With PBEsol, we obtain for a rhenium-on-manganese substitution in orthorhombic rubidium permanganate in #62 (1-in-4 replacement) a substitution energy of -1.88 eV.

Calculations on a bismuth-on-niobium substitution in hexagonal Nb<sub>3</sub>Te<sub>4</sub> in #176 (1-in-12 replacement) with r2SCAN yield a substitution energy of 2.61 eV.

With HSE06, we obtain for an aluminum-on-tin substitution in tetragonal TiRuIrSn in #119 (1-in-8 replacement) a substitution energy of -1.53 eV.

Calculations on a bromine-on-sulfur substitution (site 2 of 4) in trigonal Hf<sub>3</sub>SnS<sub>4</sub>Se<sub>4</sub> in #156 (1-in-12 replacement) with HSE06+D3(BJ) (remark: doubtful: it includes the strain energy of another functional's geometry) yield a substitution energy of 0.54 eV.